DFT results

amorphous InGaZnO4, O atom (neighbours Ga at 1.84 Å (which has 5 O), Ga at 1.85 Å (4 O), Zn at 1.91 Å (4 O)), defect-free, quenched sample 7
functional: HSE06 ΔSCF on r²SCAN geometries
remark: not checked against measurements; a learned potential made the glass
core-level O 1s binding-energy shift (relative to its element's mean in the defect-free film): 0.67 eV